With r2SCAN, we obtain for AlYTeO6 [P-31c, trigonal] a mean phonon frequency (Y) of 172 cm-1, a mean phonon frequency (Al) of 423 cm-1, a mean phonon frequency (Te) of 269 cm-1 and a mean phonon frequency (O) of 486 cm-1.

With r2SCAN, we obtain for CuHfGe [I4/mmm, tetragonal] a mean phonon frequency (Hf) of 125 cm-1, a mean phonon frequency (Cu) of 149 cm-1 and a mean phonon frequency (Ge) of 200 cm-1.

Calculations on Cu3BaO4 [Cmmm, orthorhombic] with r2SCAN yield a mean phonon frequency (Ba) of 99 cm-1, a mean phonon frequency (Cu) of 219 cm-1 and a mean phonon frequency (O) of 379 cm-1.

With r²SCAN+U+rVV10, we obtain for MoF5 [Pbcm] a mean phonon frequency (Mo) of 270 cm-1 and a mean phonon frequency (F) of 315 cm-1.